Calculated properties

1. Ba₂CdCaSe₄ (space group No. 10): AM05 cell volume per atom 29 Å3/atom